Computed values

Compound & Symmetry & System & Functional & Computed band gap [eV] \\
\hline
CaMnSi$_{2}$O$_{6}$ & R-3, No. 148 & uniaxial strain ε = -1% along [11-20] & PBEsol+DMFT & 3.44 \\